Calculated properties

formula; space group; case; functional; remark; result
a shorted capacitor of tetragonal (P4mm) BaTiO3 (001) between SrO-ended SrRuO3(001) electrodes; -; 25 cation planes thick, ending in TiO2, cubic perovskite SrRuO3 strained to fit the film, abrupt single-domain model; PBEsol on r2SCAN+rVV10 geometries; "not checked against measurements; a band edge is near the Fermi level in r2SCAN+rVV10, so carriers may spill into the film"; electric field in the film perpendicular to the interfaces (positive in the polarisation direction) -1.7 MV/cm
clean Ir(111); -; "C atom (in C14H17Ru; bonded to H, 2 C and Ru; one of 7 alike) of the adsorbed product of the step Ru(EtCp)2 → C14H17Ru* + H* (Ru(EtCp)2 dissociates at a C-H bond of an ethyl's CH3), areal coverage of 0.98 per square nanometer"; r2SCAN ΔSCF on r2SCAN+rVV10 geometries; "not checked against measurements; the product may have lower forms; a charge-transfer final state, so the main line may lie higher"; "C 1s XPS chemical shift vs. C bonded to H, 2 C and Ru in the free Ru(EtCp)2 molecule (non-hydrogen neighbours at 1.43, 1.43 and 2.18 Å), after addition of the work function of the adsorbate-free surface 0.49 eV; final-state (screening) part of the C 1s shift (relative to C bonded to H, 2 C and Ru in gaseous Ru(EtCp)2, 1.43, 1.43 and 2.18 Å from its heavy neighbours, after adding the adsorbate-free surface's work function) -1.49 eV"
amorphous phase of In-Ga-Zn-O with 1:2:1 cation stoichiometry; -; O atom (neighbours Ga at 1.88 Å (which has 4 O), Zn at 1.92 Å (4 O), Zn at 1.95 Å (4 O)), non-defective cell, melt-quench realization 4; r²SCAN; "not checked against measurements; a learned potential made the glass"; initial-state chemical shift of the O 1s binding energy from its mean in the defect-free film -0.25 eV
amorphous In-Ga-Zn oxide (In:Ga:Zn = 1:1:4); -; "12 non-hydroxyl O atoms (those within 4 Å of the defect) at interstitial H (charge +1; as a hydroxyl; nearest metals Zn at 2.4 Å, Zn at 2.4 Å, Zn at 2.5 Å, Zn at 2.7 Å and Zn at 2.8 Å)"; r²SCAN; "not checked against measurements; a learned potential made the glass; without the cell's charged background, about 0.2 eV higher per unit of positive charge"; average initial-state O 1s core-level binding energy shift relative to the same atoms in the defect-free structure 0.01 eV
La₂O₃(0001) (hexagonal, hydroxylated, 10.0 OH/nm²); -; reaction O-H* + HfCl4 → O-HfCl3* + HCl, 1.20 nm² slab cell, gas phase at 10 Pa; transition-state theory on rev-vdW-DF2//r2SCAN+rVV10; "this method missed its lab check on sticking probabilities; a higher saddle may lie on the way; includes a rearrangement of the surface; other bonds change too; the saddle may be that of another motion; the slab has a lower form; the surface has many forms, and lower ones may exist; with estimated vibrations"; "log10 of net reaction events per site per second at 150 °C, disregarding competing reactions -2.3; log10 of net reaction events per site per second at 250 °C, disregarding competing reactions 0.6; log10 of net reaction events per site per second at 350 °C, disregarding competing reactions 2.6; log10 of net reaction events per site per second at 450 °C, disregarding competing reactions 3.7"
reaction Ru(cymene)* + O* → Ru* + cyclo[C(CH(CH3)2)CHCHC(CH3)(O)CHCH]* on Ru(10-15); -; cymene: p-cymene; optB88-vdW//rev-vdW-DF2; this method puts whole depositions too far uphill; ΔE_rxn (species adsorbed separately) 1.57 eV
vapor-phase conversion of Nb(CH₃O)₅ and SiH₂Cl₂ into Nb(CH₃O)₄Cl and SiH₂ClOCH₃ by exchange of ligands; -; -; transition-state theory with Eckart tunneling on r2SCAN-D4//ωB97X-D3(BJ); "not checked against measurements; a lower saddle may exist; overstated, as the saddle lies below the reactants"; "log10 k_HPL at 100 °C (k in cm³/molecule/s) -14.9; log10 k_HPL at 200 °C (k in cm³/molecule/s) -15.2; log10 k_HPL at 300 °C (k in cm³/molecule/s) -15.3; log10 k_HPL at 400 °C (k in cm³/molecule/s) -15.4"
amorphous phase of In-Ga-Zn-O with 5:1:6 cation stoichiometry; -; "O atom (bonded to 2 In and 1 Zn; 2.70 Å from the defect) at interstitial H (charge +1; as a hydroxyl; nearest metals In at 2.6 Å, In at 2.6 Å, In at 2.7 Å, In at 2.8 Å and Zn at 3.5 Å)"; LAK on r2SCAN geometries; "such values missed their lab check; a learned potential made the glass; includes a lasting rearrangement of the glass"; nuclear quadrupole coupling constant C_Q of ¹⁷O 4.59 MHz
GeH₂ + OH⁺ product channel in the gas-phase dissociation of GeH₂(OH)⁺; -; -; ωB97M-V//ωB97X-D3(BJ); not checked against measurements; dissociation energy at 0 K 8.57 eV
α-cristobalite SiO₂(101) with 4.9 Q³ silanols/nm²; -; "O atom (in C4H11O2Si; bonded to H and Si; accepting an H bond from O, donating an H bond to O) of the adsorbed product of the step O-Si(nPr)(OMe)2* + H2O → O-Si(nPr)(OH)(OMe)* + MeOH (earlier: Si(nPr)(OMe)3 binds at O-H and loses OMe as MeOH), areal coverage of 0.61 per square nanometer"; HSE06 ΔSCF on r2SCAN+rVV10 geometries; "its lab check passed, but had no case like this; the product may have lower forms"; "oxygen 1s ionisation energy referred to the adsorbate-free surface's vacuum level after calibration against a single measured line 538.31 eV; O 1s binding energy shift relative to the substrate peak 0.36 eV"
non-crystalline HfO₂ with 6.7 OH groups per square nanometre and Ru(EtCp) grafted onto O by reaction of 1,1′-diethylruthenocene with a surface O-H group (EtCpH eliminated); -; reaction Ru(EtCp)* + H2 → RuH* + EtCpH, surface cell area 1.19 nm²; r2SCAN+rVV10; "not checked against measurements; from a constrained structure, not a true saddle; one patch of a glass that a learned potential made"; transition-state energy relative to the separated reactants 0.94 eV
amorphous Si₃N₄ with 4.3 NH₂ and 4.3 NH per 100 Å² of surface; -; reaction N-H* + Ru(PhEt)(Et-chd) → N-Ru(Et-chd)(PhEt·H)* (Ru(PhEt)(Et-chd) = (1-ethyl-1,4-cyclohexadiene)(ethylbenzene)ruthenium), surface cell area 1.16 nm²; HSE06-D3(BJ)//r2SCAN+rVV10; "not checked against measurements; its edge-sharing tetrahedra may be unusually reactive; one patch of a glass that a learned potential made; the reference surface relaxed to a lower form; the slab has a lower form"; E(adsorbed products) − E(separated reactants) 0.13 eV
interstitial H near the interfaces of Hf₀.₅Zr₀.₅O₂ on an interfacial SiO₂ layer on Si(001); -; 2.8 Å into the amorphous SiO2 from interface 3, the second interface of SiO2 with Hf0.5Zr0.5O2, bonded to 1 O at charge +1, bonded to 1 Si at charge -1; HSE; one site in one model; "total spin magnetization in charge state -1 0.00 μB; length of the shortest bond formed by the H atom, with Si, charge state -1 1.452 Å; IAO atomic charge of H for the defect in charge state -1 -0.14 e"
clean Mo(110); -; "MoOCl4 adsorbed on a full inhibitor layer of 3-hexyne (bound by hexyne → C6H9* + ½ H2; 3.3 per nm²), surface cell area 1.54 nm²"; transition-state theory on optB88-vdW//r2SCAN+rVV10; "not checked against measurements; the adsorbed precursor is ionized, so this holds only at about one per cell; with estimated vibrations"; "Arrhenius activation energy of molecular desorption at 400 °C 1.67 eV; log10 k_des (k_des in s⁻¹) for desorption of the intact molecule at 250 °C 0.5; log10 k_des (k_des in s⁻¹) for desorption of the intact molecule at 400 °C 4.1; log10 k_des (k_des in s⁻¹) for desorption of the intact molecule at 550 °C 6.4"
amorphous Ga-Zn-O with Ga:Zn = 1:5; -; "Zn atom (neighbours O at 1.98, 2.00 and 2.06 Å; H at 1.67 Å; nearest metal Zn at 2.88 Å; 1.67 Å from the defect) at an O vacancy holding one H (charge -1; as H on metal; the missing O was bonded to 1 Ga and 2 Zn; nearest metals Zn at 1.8 Å, Zn at 2.1 Å, Zn at 2.7 Å, Zn at 2.7 Å and Ga at 2.9 Å)"; HSE06 on r2SCAN geometries; "such values missed their lab check; a learned potential made the glass; metals trap two of the electrons, and in HSE06 such forms are almost never as stable as charge +1"; "nuclear quadrupole coupling constant C_Q of ⁶⁷Zn 11.2 MHz; η_Q 0.69"
K + Ba system (two neutral atoms in free space); -; lowest-energy spin-unrestricted solution found; scalar-relativistic r2SCAN; -; "N↑ − N↓ at 0.25 Å separation 1; N↑ − N↓ at 0.4 Å separation 1; N↑ − N↓ at 0.45 Å separation 1; N↑ − N↓ at 0.5 Å separation 1; N↑ − N↓ at 0.6 Å separation 1; N↑ − N↓ at 0.7 Å separation 1"
gamma-InSe; R3m; interstitial Ti; r2SCAN+rVV10 with HSE06 band edges; "a lower state may be missing; less sure for a partly filled d or f shell"; "(+1/+2) thermodynamic transition level above the valence band edge 1.08 eV; (+1/+2) thermodynamic transition level below the conduction band edge 0.07 eV"
ZrO₂:(Y,Nb) in the polar Pca2₁ phase, on 3.12% and 3.12% of cation sites respectively; -; fully relaxed, one Zr₃₀YNbO₆₄ special quasirandom structure (SQS), single-domain, x_1 along the long axis and x_3 along P, with P referenced to fluorite; r²SCAN; not checked against measurements; "elastic stiffness C11 340 GPa; elastic stiffness C22 381 GPa; elastic stiffness C33 373 GPa; elastic stiffness C23 124 GPa; elastic stiffness C13 98 GPa; elastic stiffness C12 129 GPa"
initially clean MgO(100) with 0.7 nm⁻² of O replaced, each by 2 Br; -; removal of one surface atom as MgBr2(g), 1.41 nm² supercell; rev-vdW-DF2//r2SCAN+rVV10; "not checked against measurements; an upper bound"; energy required for removal at the least strongly held site found, any ligands being taken from the surface 5.14 eV
dissociative ionization of gas-phase CHF₂I by electron impact to give CF₂I⁺ + H + 2e⁻; -; -; CCSD(T)//ωB97X-D3(BJ); -; 0 K thermochemical limit for the reaction 12.26 eV
dissociation of adsorbed CHCCHCHC into adsorbed CCHCHC and CH on Si-terminated C49 TiSi₂(021) (lattice parameters a < c < b); -; -; optB88-vdW//rev-vdW-DF2; "the same calculation in rev-vdW-DF2 missed its lab check; the barrier may be too low, as DFT didn't follow the whole path"; transition-state energy relative to the adsorbed reactant 1.57 eV
elemental silicon (Si); -; Scᵢ, charge 0, spin 3/2, about Td symmetry, nucleus: Si with 4 Si at 2.34 to 2.45 Å and 1 Sc at 2.79 Å, 2.79 Å from the atom with the most spin, mean of 6 alike; HSE; "the ground state is unsure; sensitive to the k-mesh; the isotropic part lacks core polarization"; "²⁹Si isotropic hyperfine coupling constant 1.26 MHz; b(²⁹Si) (A∥ = a + 2b) -2.53 MHz"
aqueous conversion of [Y(NH3)(OH)(H2O)6]²⁺ (dodecahedral, singlet) to [Y(NH3)(OH)(H2O)5]²⁺ (capped trigonal prismatic, singlet); -; stoichiometry completed with H₂O(l); ωB97M-V/SMD//B3LYP-D4 with 12 explicit outer waters and a learned potential's vibrations; "not checked against measurements; unsure by about 10 kJ/mol"; standard-state Gibbs free energy change (25 °C) 19.0 kJ mol⁻¹
aqueous cleavage of the Si-O bond of Si(CH2SiH3)(OH)2-OSiH3 (a cluster model of a low-k film or a silane's monolayer) by F⁻; -; 3 additional explicit water molecules, 1 M etchant, associative mechanism; ωB97M-V/SMD//B3LYP-D4; "this method missed its lab check; the change with temperature is unreliable"; "ΔG‡ at 80 °C (maximum rise in G from the reactants or any prior minimum) 77.4 kJ mol⁻¹; per-bond log10 TST rate (rate in s⁻¹) for 1 M etchant at T = 80 °C 1.4"